DFT results

Crystal, Symmetry, System, Theory, Remark, Result
CuPd2Sb, "P3m1, trigonal", -, GGA-PBEsol, -, "density 10.09 g/cm^3; ⟨dNN⟩ 2.616 angstrom; unit-cell edge length a 3.074 angstrom; c lattice constant 8.013 angstrom; ⟨dNN⟩ (Sb site, 12-fold coordination) 2.882 angstrom"
CdHgTe2, P-4m2, -, GGA-PBEsol, without LO-TO splitting, highest phonon wavenumber at q = 0 (without LO–TO splitting) 147 1/cm
NaCl-type LaTe, -, "-4.5% biaxial strain parallel to (111), zero out-of-plane strain", GGA-PBEsol, without LO-TO splitting, highest phonon wavenumber at q = 0 (without LO–TO splitting) 187 1/cm
hexagonal Na3Sb, "P6_3/mmc, hexagonal", +1% equibiaxial strain in (0001), PET-OMat-S (machine-learned potential), -, E_strained − E_unstrained 0.936 meV per atom; ⟨σ∥⟩ (tension positive) 0.492 GPa